{"formula": "rock-salt LuBi", "sg": "Fm-3m", "xc": "r2SCAN+rVV10", "real permittivity ε′ at 633 nm": 11, "Im(ε) at 633 nm": 15}
{"formula": "Pd4Pt2Bi", "sg": "C2/m", "xc": "r²SCAN", "real permittivity ε′ at 633 nm": -11, "Im(ε) at 633 nm": 22}
{"formula": "La2Pd4Pt2Si", "sg": "I4/mmm", "xc": "r²SCAN", "real permittivity ε′ at 633 nm": -0.72, "Im(ε) at 633 nm": 16}
{"formula": "FePtAl2", "sg": "Fm-3m", "xc": "r²SCAN", "real permittivity ε′ at 633 nm": -3.7, "Im(ε) at 633 nm": 23}
{"formula": "Zr12IrIn3", "sg": "P4/mmm", "xc": "r²SCAN", "real permittivity ε′ at 633 nm": -5.7, "Im(ε) at 633 nm": 23}
{"formula": "SrCa2LaCu", "sg": "P4/mmm", "xc": "r²SCAN", "real permittivity ε′ at 633 nm": -7.8, "Im(ε) at 633 nm": 9.6}
{"formula": "RuAl5", "sg": "I4/mcm", "xc": "r²SCAN", "real permittivity ε′ at 633 nm": 8.0, "Im(ε) at 633 nm": 21}
{"formula": "AgMg5S6", "sg": "C2/m", "xc": "r²SCAN", "real permittivity ε′ at 633 nm": 2.7, "Im(ε) at 633 nm": 1.7}
{"formula": "Hf5Rh4Cu", "sg": "P4/mmm", "xc": "r²SCAN", "real permittivity ε′ at 633 nm": -7.0, "Im(ε) at 633 nm": 9.9}
{"formula": "Ir6CuGa5", "sg": "Cmmm", "xc": "r²SCAN", "real permittivity ε′ at 633 nm": 2.8, "Im(ε) at 633 nm": 17}
{"formula": "La2PdPtAu", "sg": "P2_1/m", "xc": "r²SCAN", "real permittivity ε′ at 633 nm": 2.0, "Im(ε) at 633 nm": 15}
{"formula": "SnNb3S6", "sg": "P6_322", "xc": "r²SCAN", "real permittivity ε′ at 633 nm": 15, "Im(ε) at 633 nm": 8.6}